## orthorhombic Si2(CN2)N2 [Pba2]
r2SCAN+rVV10 results
heat of formation: -0.81 eV atom⁻¹

## orthorhombic K2Na3SiP3 [Pnma]
r²SCAN results
heat of formation: -0.57 eV atom⁻¹

## orthorhombic TaRh2 [Pnma], spin polarisation off
r²SCAN results
heat of formation: -0.62 eV atom⁻¹

## rhombohedral CrHf4N5 [R-3m]
r²SCAN results
heat of formation: -1.65 eV atom⁻¹

## rhombohedral ThSc2Co9 [R-3m]
r²SCAN results
heat of formation: -0.17 eV atom⁻¹

## Zr5Pb3Te [P63/mcm]
r²SCAN results
heat of formation: -0.49 eV atom⁻¹

## cubic WMo3 [Pm-3n]
r²SCAN results
heat of formation: 0.10 eV atom⁻¹

## Ba8HfTi7O24 [I4mm]
r2SCAN+rVV10 results
heat of formation: -3.51 eV atom⁻¹

## cubic Ba4SiP4 [P-43n]
r2SCAN+rVV10 results
heat of formation: -1.21 eV atom⁻¹

## orthorhombic NaBaSn2 [Pnma]
r2SCAN+rVV10 results
heat of formation: -0.61 eV atom⁻¹

## hexagonal Zn2Zr3O8 [P63mc]
r2SCANh results
heat of formation: -2.96 eV atom⁻¹

## LiGaSe2 [I-42d]
r2SCAN+rVV10 results
heat of formation: -1.04 eV atom⁻¹